Simulation summary

formula & space group & case & theory & spacing of the W-W neighbours stretched most by the load at 12.5% strain in tension [Å] & spacing of the W-W neighbours stretched most by the load at 15% strain in tension [Å] & spacing of the W-W neighbours stretched most by the load at 17.5% strain in tension [Å] \\
\hline
wolfram & Im-3m, No. 229 & ordered alloy formed by replacing 1 out of every 16 W atoms with Pd, uncharged W15Pd ordered cell, symmetry Pm-3m, pulled along [100] under uniaxial stress & r2SCAN & 3.659 & 3.741 & 3.797 \\